When an As dopant on a Si site paired with a C dopant on an O site in α-quartz silicon dioxide is calculated with HSE06 hybrid DFT (remark: As_Si–C_O can rearrange into a lower defect; the host may rearrange around As_Si–C_O(+2)), the net spin moment (charge +2) is 1 μB.

We ran HSE06 hybrid DFT on vacancy-assisted diffusion of substitutional Cl on Se sites in zinc(II) selenide (zinc-blende, q=+3) (remark: The guest and the vacancy have formal charges of one sign, so they may repel, and be kept together only by the definition; this method missed its lab check) and found that its migration barrier (in all three dimensions) is 1.43 eV.